Computed values

crystal	space group	functional	B0 [GPa]
Al₃Zn₉Mo₂	P3̄m1	r²SCAN	113
LiGa(BO₃)(OH)·H₂O	Cc	r2SCAN+rVV10	39
Mo₃Nb₄Ti₄	C2/m	r²SCAN	167
In₂BaTe₂Se₂	Cccm	r2SCAN+rVV10	27